First-principles data

With PBEsol on r²SCAN+rVV10 geometries, we obtain for perovskite CaTiO3 with 4 Ba for Ca and 4 Hf for Ti in 8 formula units (one quasi-random cell, stress-free, space group P1, pseudocubic axes a ≤ b ≤ c) (remark: not checked against measurements) a ⟨Z*_aa⟩ of Ti of 6.13 e, an avg. Ti Born effective charge (BEC, bb component) of 5.92 e, an avg. Ti Born effective charge (BEC, cc component) of 5.26 e, a ⟨Z*_aa⟩ of Hf of 6.03 e, an avg. Hf Born effective charge (BEC, bb component) of 6.03 e and an avg. Hf Born effective charge (BEC, cc component) of 5.79 e.

With PBEsol on r²SCAN+rVV10 geometries, we obtain for perovskite SrTiO3 with 4 Ca for Sr and 4 Zr for Ti in 8 formula units (one quasi-random cell, stress-free, space group P1, pseudocubic axes a ≤ b ≤ c) (remark: not checked against measurements) a ⟨Z*_aa⟩ of Ti of 6.40 e, an avg. Ti Born effective charge (BEC, bb component) of 6.01 e, an avg. Ti Born effective charge (BEC, cc component) of 5.96 e, a ⟨Z*_aa⟩ of Zr of 6.15 e, an avg. Zr Born effective charge (BEC, bb component) of 6.16 e and an avg. Zr Born effective charge (BEC, cc component) of 6.13 e.

Calculations on perovskite CaTiO3 with 4 Ca replaced by Na and 4 Ti by Ta in a supercell of 8 formula units (single stress-free SQS cell, P1, axes a_pc ≤ b_pc ≤ c_pc) with PBEsol on r²SCAN+rVV10 geometries (remark: not checked against measurements) yield a ⟨Z*_aa⟩ of Ti of 6.99 e, an avg. Ti Born effective charge (BEC, bb component) of 6.73 e, an avg. Ti Born effective charge (BEC, cc component) of 6.58 e, a ⟨Z*_aa⟩ of Ta of 7.98 e, an avg. Ta Born effective charge (BEC, bb component) of 7.92 e and an avg. Ta Born effective charge (BEC, cc component) of 7.76 e.

With PBEsol on r²SCAN+rVV10 geometries, we obtain for (In, Ta) co-doped anatase TiO2 (1 In_Ti + 1 Ta_Ti in 16 f.u.) (zero-stress geometry in Pm, lowest-energy atomic arrangement found, directions of the perfect anatase cell, taking a ≤ b) (remark: not checked against measurements) a ⟨Z*_aa⟩ of Ti of 6.45 e, an avg. Ti Born effective charge (BEC, bb component) of 6.48 e, an avg. Ti Born effective charge (BEC, cc component) of 5.55 e, a ⟨Z*_aa⟩ of In of 3.88 e, an avg. In Born effective charge (BEC, bb component) of 3.75 e and an avg. In Born effective charge (BEC, cc component) of 3.97 e.